DFT results

At the OFR2 level, NiAuIn4 [P4/mmm, No. 123] shows a density of states N(E) averaged over approximately EF ± 0.2 eV of 0.379 states/eV per atom.